DFT results

Within DFT-HSE06, a nitrogen-for-oxygen substitution (N$_\text{O}$) in β-Ga$_2$O$_3$ [C2/m] (on the O site with 3 Ga neighbours at a mean 1.91 Å, net spin 1 μB at charge +4 and 0 μB at charge +3) (remark: it has rearranged away from the named sites; the same atoms are lower as another defect; one charge is never the lowest (negative U); the spin is unsure; such values missed their lab check) is found to have a relaxation energy in charge state +4, from the equilibrium geometry of charge state +3 of 1.74 eV, an electron–phonon coupling strength (Huang–Rhys factor) in charge state +4, from the geometry of charge state +3 of 49, a ħΩ (charge +4, +4/+3 configuration coordinate) of 32 meV, a relaxation energy in charge state +3, from the equilibrium geometry of charge state +4 of 1.67 eV, an electron–phonon coupling strength (Huang–Rhys factor) in charge state +3, from the geometry of charge state +4 of 41 and a ħΩ (charge +3, +4/+3 configuration coordinate) of 37 meV. Within r2SCAN+rVV10, HfO$_2$:Ca (3.12 cat%) in the monoclinic P21/c phase with compensating V_O on 1.56% of sites (clamped to the polar phase's (001) plane at -3% biaxial strain, in its own lowest orientation, one quasi-random Hf31CaO63 cell) (remark: not checked against measurements) is found to have a shortest edge length of the pseudo-cubic unit cell of 4.871 Å, an intermediate pseudo-cubic cell parameter of 5.078 Å and a longest pseudocubic axis of 5.390 Å. Within ωB97M-V//ωB97X-D3(BJ), the gas-phase dissociative electron attachment e⁻ + Si(nPr)Cl2 → Si(nPr)Cl + Cl⁻ (remark: not checked against measurements) is found to have a thermochemical threshold at 0 K of -0.30 eV. Within B3LYP-D4/C-PCM with 12 explicit outer waters, aqueous-phase [Hg(H$_2$O)$_6$]2+ (octahedral, singlet) is found to have a mean Hg–O(aqua) distance of 2.422 Å, an average number of hydrogen bonds donated to outer-sphere water molecules of 11 and an average number of hydrogen bonds accepted from outer-sphere water molecules of 3.5.